## LaCu₂Ga₃ (P6/mmm), Pb-on-Ga substitution, on 1 of 18 sublattice sites
HSE06 results
density of states within about 0.4 eV of the Fermi level: 0.275 states/eV per atom

## Mg₅HgO₆ (C2/m)
MACE-MPA-0+D3(BJ) (machine-learned potential) results
bulk modulus: 151 GPa